Simulation summary

When the surface reaction CH3CHCH_ads → CH3CCH_ads + H_ads on CoSi2(110), Co/Si termination is calculated with optB88-vdW//rev-vdW-DF2 (remark: not checked against measurements), the ΔE of reaction with adsorbates at infinite separation is 0.21 eV.
We ran r²SCAN+rVV10 on the reaction Al(iBu)3 → AlC8H18* + C4H9* (Al(iBu)3 = triisobutylaluminium) on amorphous SiO2 film surface with an areal OH density of 4.1/nm² (1.45 nm² cell) (remark: not checked against measurements; one patch of a glass that a learned potential made; the slab has a lower form) and found that its reaction energy from the separated reactants to the adsorbed products, with the surface annealed is -1.97 eV.
We ran RPBE//rev-vdW-DF2 on the surface reaction CH3N(CH2)CH3_ads → CH3N(CH2)CH2_ads + H_ads on IrAl(110), Al/Ir termination (remark: not checked against measurements) and found that its ΔE of reaction with adsorbates at infinite separation is -0.35 eV.
We ran r²SCAN+rVV10 on the reaction Hf(NMe2)4 → Hf(NMe2)3* + NMe2* (Hf(NMe2)4 = tetrakis(dimethylamido)hafnium) at a full inhibitor layer of 2,2,6,6-tetramethyl-3,5-heptanedione (enol) (bound by Hthd → C11H19O2* + ½ H2; 1.3 per nm²) on clean Cu(111) surface (1.48 nm² cell) (remark: not checked against measurements; the inhibitors move aside, over an unknown barrier) and found that its energy of the adsorbed products relative to the separated reactants is 0.33 eV.
When the reaction NH3* + Br* → NH2* + HBr* on Si-terminated ZrSi2(021) (axes c < a < b) is calculated with rev-vdW-DF2 (remark: not checked against measurements), the ΔE of reaction with adsorbates at infinite separation is 0.95 eV.
We ran r²SCAN+rVV10//rev-vdW-DF2 on F atom transfer from adsorbed MoF3 to the Si-terminated (112) surface of tetragonal MoSi2, leaving MoF2* (remark: this method puts whole depositions too far uphill; the surface itself rearranges) and found that its ΔE of reaction with adsorbates at infinite separation is -0.31 eV.
When the reaction Si2H6* + Cl* → SiH3SiH2* + HCl* on the Co/Si-terminated CoSi(100) surface is calculated with RPBE//rev-vdW-DF2 (remark: not checked against measurements), the ΔE of reaction with adsorbates at infinite separation is 0.48 eV.
When the reaction Rh(MeCp)(chd)* → Rh(MeCp)* + chd* on Rh(111) (chd: 1,3-cyclohexadiene) is calculated with r²SCAN+rVV10//rev-vdW-DF2 (remark: this method puts whole depositions too far uphill; the slab's lower magnetic state isn't used), the ΔE of reaction with adsorbates at infinite separation is -2.34 eV.
When the reaction O-H* + Mo(PhEt)2 → O-Mo(PhEt)(PhEt·H)* (Mo(PhEt)2 = bis(ethylbenzene)molybdenum) at a full inhibitor layer of ethanol (bound by EtOH + OH* → C2H5O* + H2O; 5.4 per nm²) on amorphous Al2O3 film surface with an areal OH density of 7.2/nm² (1.11 nm² cell) is calculated with HSE06-D3(BJ)//r²SCAN+rVV10 (remark: not checked against measurements; a spectator ligand has slipped on or left its metal; one patch of a glass that a learned potential made; the slab has a lower form), the energy of the adsorbed products relative to the separated reactants is 2.74 eV.
When the etch step (*Si)2(*SiF)Si• + ClF3(g) → (*Si)2(*SiF)SiF + ClF2(g) (the dangling bond taking F from ClF3) on (2×1) Si(100) with F on every dimer atom, one each (1.18 nm² cell) is calculated with rev-vdW-DF2//r²SCAN+rVV10 (remark: not checked against measurements; a structure isn't fully relaxed; other bonds change too), the reaction energy from the separated reactants to the separated products is -3.50 eV.
When decomposition of adsorbed CHCHC to adsorbed CHC and adsorbed CH on the Mo(321) surface is calculated with rev-vdW-DF2 (remark: not checked against measurements), the ΔE of reaction with adsorbates at infinite separation is -0.34 eV.
We ran rev-vdW-DF2 on CH3C(C)CH* dissociation to CH3CC* + CH* on Mo5Si3(110)-Si (remark: not checked against measurements) and found that its ΔE of reaction with adsorbates at infinite separation is -0.03 eV.
We ran r²SCAN+rVV10 on the reaction [C6H13S]* + Ru(tmm)(CO)3 → [C6H13S]Ru(tmm)(CO)2* + CO (Ru(tmm)(CO)3 = tricarbonyl(trimethylenemethane)ruthenium) at a full inhibitor layer of hexanethiol (bound by HexSH → C6H13S* + ½ H2; 5.6 per nm²), less one molecule per cell, on bare TiN(100) (1.78 nm² cell) (remark: not checked against measurements; other bonds change too) and found that its energy of the adsorbed products relative to the separated reactants is 1.68 eV and its reaction energy from the separated reactants to the separated products is 1.52 eV.
When the formation of surface-bound EtCp and one O adatom from the adsorbed ring species cyclo[C(CH2CH3)CHCH(O)CHCH] on Ru(10-11) is calculated with optB88-vdW//rev-vdW-DF2 (remark: not checked against measurements), the ΔE of reaction with adsorbates at infinite separation is -1.11 eV.
When the reaction C2H3O2* + H2O → AcOH + OH* at a full inhibitor layer of acetic acid (bound by AcOH + NH2* → C2H3O2* + NH3; 4.3 per nm²) on a-Si3N4 with 4.3 NH2/nm² and 4.3 NH/nm² (1.16 nm² cell) is calculated with rev-vdW-DF2//r²SCAN+rVV10 (remark: r2SCAN+rVV10 missed its lab check on layers' densities and losses; its edge-sharing tetrahedra may be unusually reactive; one patch of a glass that a learned potential made; the slab has a lower form), the energy of the adsorbed products relative to the separated reactants is -0.86 eV, the reaction energy from the separated reactants to the separated products is -0.08 eV and the product desorption energy is 0.78 eV.
We ran RPBE//rev-vdW-DF2 on the reaction Ni(iPr-amd)2* + H* → Ni(iPr-amd)* + HiPr-amd* on Al/Ni-terminated NiAl(110) (HiPr-amd: N,N'-diisopropylacetamidine, iPr-amd: N,N'-diisopropylacetamidinate) (remark: this method puts whole depositions too far uphill) and found that its ΔE of reaction with adsorbates at infinite separation is -2.15 eV.
When the reaction Ta((CH3)3CNH)(NH2)* → Ta((CH3)3CNH)(NH)* + H* on N-terminated ε-TaN(10-11) is calculated with rev-vdW-DF2 (remark: this method puts whole depositions too far uphill), the ΔE of reaction with adsorbates at infinite separation is -0.91 eV.
When the reaction SiH3F* → SiH2F* + H* on Si/Ti-terminated Ti5Si3(0001) is calculated with r²SCAN+rVV10//rev-vdW-DF2 (remark: not checked against measurements; run without spin, with rev-vdW-DF2's change with spin added; the program warned about an electronic state), the ΔE of reaction with adsorbates at infinite separation is -0.97 eV.
We ran RPBE//rev-vdW-DF2 on scission of surface-bound CNH into surface-bound NH and a carbon adatom on the Hf/N termination of HfN(100) (remark: not checked against measurements; the program warned about an electronic state) and found that its ΔE of reaction with adsorbates at infinite separation is 0.51 eV.
We ran r²SCAN+rVV10//rev-vdW-DF2 on scission of surface-bound CCN into surface-bound CN and a carbon adatom on the Al/Rh termination of RhAl(110) (remark: not checked against measurements) and found that its ΔE of reaction with adsorbates at infinite separation is 0.17 eV.
We ran RPBE//rev-vdW-DF2 on the step in which adsorbed W(CH3) and adsorbed O react to give adsorbed W(CH2) and adsorbed OH on W(110) (remark: this method puts whole depositions too far uphill) and found that its ΔE of reaction with adsorbates at infinite separation is 1.32 eV.
We ran r²SCAN+rVV10//rev-vdW-DF2 on the reaction Al(C2H5)F* → Al(C2H5)* + F* on Al-terminated Al3Ta(110) (remark: this method puts whole depositions too far uphill) and found that its ΔE of reaction with adsorbates at infinite separation is 0.75 eV.
When bond cleavage in MoO2(NH2)Cl2* yielding MoO2(NH)Cl2* and H* on the Mo/N-terminated (001) facet of β-phase Mo2N is calculated with RPBE//rev-vdW-DF2 (remark: this method puts whole depositions too far uphill), the ΔE of reaction with adsorbates at infinite separation is 0.56 eV.
We ran optB88-vdW//r²SCAN+rVV10 on the reaction SiMe2(NMe2)2 → SiMe2(NMe2)* + NMe2* (SiMe2(NMe2)2 = bis(dimethylamino)dimethylsilane) on amorphous HfO2 with 6.7 OH per nm² (1.19 nm² cell) (remark: not checked against measurements; one patch of a glass that a learned potential made; other bonds change too) and found that its reaction energy from the separated reactants to the adsorbed products, with the surface annealed is -0.76 eV.